Task: estimate the rev-vdW-DF2 result for an ordered monolayer of the sulfonic acid C6H6O3S (R-SO3H → RSO3* + ½ H2, R = phenyl) on pristine Ag(111) (3.47 molecules per nm², 1 per cell).
Answer: average number of bonds to the surface 3 per molecule and average O–Ag bond length (molecule–surface) 2.35 Å

Task: estimate the harmonic transition-state theory on RPBE//rev-vdW-DF2 result for adsorbed Mo(CO)4 splitting into adsorbed Mo(CO)3 and CO on tetragonal MoSi2(110) with Mo/Si termination (remark: a ligand is bound by another atom than usual).
Answer: log10 of the rate constant of the forward reaction in s⁻¹ at 200 °C 13.0, log10 of the rate constant of the forward reaction in s⁻¹ at 300 °C 13.1 and log10 of the rate constant of the forward reaction in s⁻¹ at 400 °C 13.1

Q: What does optB88-vdW on rev-vdW-DF2 geometries give for an ordered monolayer of the thiol C6H6S (R-SH → RS* + H*, R = phenyl, H* on a surface anion) on bare α-Al2O3(1-102) (4.11 molecules per nm², 2 per cell) (remark: this kind of calculation missed its lab check; such changes were mostly too negative)?
A: The work function change upon coating (vacuum level shift, no band bending) is 0.33 eV.

Task: estimate the r²SCAN result for Rh at the Σ13 (510)[001] symmetric tilt grain boundary in bcc Mo (most stable interstitial site, one solute atom per 0.76 nm²) (remark: this method missed its lab check).
Answer: energy of the segregated solute minus that of the solute on a substitutional site in bulk Mo -0.41 eV